First-principles data

DFT-HSE06 run on Ga4IrPtSr2 (Amm2), +1.5% biaxial strain in the (001) plane finished: theoretical band-gap energy = 0.00 eV
TASK run on wurtzite-stannite Cu2ZnGeS4 (Pmn21) finished: theoretical band-gap energy = 1.41 eV [observed: band gap 2.2 eV (orthorhombic)]